tetragonal CoPt8 in I4/mmm | r2SCAN meta-GGA | volume: 14.9 Å³/atom
trigonal RbLiZnF6 in P312 | vdW-DF-C09 | lowest optical phonon at the zone centre (negative if imaginary): 22.61 cm⁻¹
orthorhombic ordered CsIn0.5Ga0.5H2 in Amm2 | r2SCAN meta-GGA | density: 3.840 g/cm³ | mean distance to the nearest neighbour: 2.063 Å | lattice constant a: 4.943 Å | lattice constant b: 6.123 Å | lattice constant c: 12.98 Å | mean distance from the Cs site to its 6 nearest neighbours: 3.071 Å
orthorhombic RuAu3 in Cmmm | HSE06 hybrid DFT | energy of formation: 0.38 eV/atom
AgPt in P4/nmm, on the lattice of RuPt | r2SCAN meta-GGA | mean distance to the nearest neighbour: 2.715 Å | mean distance from the Ag site to its 12 nearest neighbours: 2.738 Å
cubic Ir2CuSn in Fm-3m | r2SCAN meta-GGA | volume: 14.9 Å³/atom
tetragonal Mg2Sc2Ir4B in I4/mmm | DFT (PBEsol) | density of states within about 0.2 eV of the Fermi level: 0.299 states/eV per atom | shear modulus (Hill average): 55.25 GPa | Young's modulus (Hill average): 149.0 GPa | elastic constant C11: 292.5 GPa | elastic constant C12: 75.39 GPa | elastic constant C13: 124.6 GPa
hexagonal MgZn6In in P-6m2, lattice fixed to that of MgCu6In | r2SCAN meta-GGA | resistivity from phonons at 300 K (in the basal plane): 8.568 μΩ cm | resistivity from phonons at 300 K (along c): 7.114 μΩ cm | electron-phonon coupling constant λ: 0.405 | electrons' mean free path at 300 K: 11.99 nm
GaAlN2 in P4/mmm, +3% uniaxial strain along [100] | DFT (PBEsol) | long-wavelength refractive index (mean over directions): 2.581
VPd7 in I4/mmm | HISS | density of states within about 0.2 eV of the Fermi level: 0.384 states/eV per atom | shear modulus (Hill average): 63.85 GPa | Young's modulus (Hill average): 171.8 GPa | elastic constant C11: 240.4 GPa | elastic constant C12: 162.2 GPa | elastic constant C13: 156.7 GPa
tetragonal ordered LiMg0.5Zn0.25Cd0.25As in I-42m | DFT (PBEsol) | volume: 18.9 Å³/atom
L12 TaRh3 in Pm-3m | WC | energy of formation: -0.63 eV/atom
tetragonal LuNa2GaS4 in I-4, lattice fixed to that of LuAg2GaS4 | HSE06 hybrid DFT | calculated smallest direct gap: 4.151 eV
orthorhombic ordered Zr0.5Ti0.5TaMo3 in Amm2 | SCAN (remark: doubtful: it includes the strain energy of another functional's geometry) | energy of formation: -0.03 eV/atom
tetragonal V5Mo2 in I4/mmm | DFT (PBEsol) | density of states within about 0.2 eV of the Fermi level: 1.182 states/eV per atom
TaIr in P4/mmm, +1.5% uniaxial strain along [100], other dimensions held | DFT (PBEsol) | density of states within about 0.2 eV of the Fermi level: 0.738 states/eV per atom | mean Fermi velocity: 6.333 10⁵ m/s | energy relative to the unstrained cell: 5.201 meV/atom | uniaxial stress, positive in tension: 6.878 GPa
trigonal TiNb2Ru2N5 in P3m1 | DFT (PBEsol) | lowest optical phonon at the zone centre (negative if imaginary): -176.0 cm⁻¹
rhombohedral In5AlP2As4 in R3 | DFT-LDA | volume: 25.7 Å³/atom
tetragonal Rh2PdGa in I4/mmm | DFT (PBEsol) | energy of formation: -0.29 eV/atom
Y2W2Se9 in P-1 | DFT (PBEsol) | volume: 24.5 Å³/atom
hexagonal SrAuSi in P-6m2 | r2SCAN meta-GGA | resistivity times mean free path, ρλ (in the basal plane): 11.98 10⁻¹⁶ Ω m² | resistivity times mean free path, ρλ (along c): 33.39 10⁻¹⁶ Ω m²
Heusler ScPd2In in Fm-3m | BEEF-vdW (remark: without LO-TO splitting) | top optical phonon: 196 cm-1
tetragonal Zr2MoPd in P4/mmm, lattice fixed to that of Ti2MoPd | vdW-DF3-opt1 | density of states within about 0.2 eV of the Fermi level: 0.501 states/eV per atom | mean Fermi velocity: 3.506 10⁵ m/s
tetragonal CaPdZn6 in P4/mmm | r2SCAN meta-GGA | energy of formation: -0.23 eV/atom
rhombohedral SnSb2Te4 in R-3m, -0.5% axial strain in the [1-100] direction | rVV10 | energy relative to the unstrained cell: 0.130 meV/atom | uniaxial stress, positive in tension: -0.240 GPa
tetragonal BeHg3S4 in I-42m, -1% equibiaxial strain in (001) | r²SCAN+D3(BJ)-ATM | calculated smallest direct gap: 0.818 eV
triclinic Rb2ScInI2Br4 in P-1 | r2SCAN meta-GGA | mean distance from Br to its nearest neighbour: 2.646 Å
TlCdRhCl6 in P312, +0.5% biaxial strain in the (10-10) plane | PET-OMAD-S (machine-learned potential) (remark: without LO-TO splitting) | top optical phonon: 313 cm-1
trigonal ordered AlP0.5As0.5 in P3m1, external pressure of 1 GPa | GFN1-xTB (tight binding) | volume: 21.1 Å³/atom
trigonal ordered K0.5Li0.5BeAs in P-3m1 | r2SCAN meta-GGA | mean electron mass: 0.53 m_e
monoclinic HgCPN in P21/m | r²SCAN+rVV10 | hole mass (harmonic mean over directions): 0.835 m_e | highest zone-centre vibration of the computed cell: 2143 cm⁻¹
tetragonal Al3P2As in I-4m2 | DFT (PBEsol) | transverse speed of sound in a polycrystal: 3.925 km/s | elastic Debye temperature: 469.9 K